formula, symmetry, case, theory, remark, result
BiSb₇, R3m, "neutral antimony vacancy defect (site 2 of 3), 32-atom cell", r²SCAN, -, calculated gap between the highest occupied and lowest unoccupied levels 0.000 eV
As₂Te₃, C2/m, -, PBE+D3(BJ), doubtful, calculated gap between the highest occupied and lowest unoccupied levels 0.362 eV
W₂MoSi₆, C222, "niobium replacing tungsten, 25% Nb", PBEsol, -, calculated gap between the highest occupied and lowest unoccupied levels 0.000 eV
GaAl2Sb3, P3m1, "Hg substituting for Al (site 1 of 4), 25% Hg", r²SCAN, -, calculated gap between the highest occupied and lowest unoccupied levels 0.000 eV
SiGe, P63mc, "neutral Ge vacancy (site 1 of 2), 32-atom cell", HSE06, "doubtful: the moment doesn't fit the electron count, so bands are partly filled on this k-mesh", calculated gap between the highest occupied and lowest unoccupied levels 0.000 eV; total spin moment ms of the cell 1 μ_B; maximum site-projected spin moment 0.173 μ_B
ordered Sb₂Se₀.₅Te₂.₅, P2/m, -, PBE+D2, -, calculated gap between the highest occupied and lowest unoccupied levels 0.103 eV
Ge₆Si, C2/m, "phosphorus replacing germanium (site 4 of 6), 1 in 36", LDA, -, calculated gap between the highest occupied and lowest unoccupied levels 0.000 eV
ordered CdSe₀.₃₇₅Te₀.₆₂₅, Pm, "indium replacing cadmium (site 6 of 8), 12.5% In", r²SCAN, -, calculated gap between the highest occupied and lowest unoccupied levels 0.000 eV